Calculated properties

We ran DFT-r2SCAN on orthorhombic RuRh<sub>5</sub>Ga<sub>6</sub> (space group Immm) and found that its DOS at the Fermi level is 0.17 per eV per atom.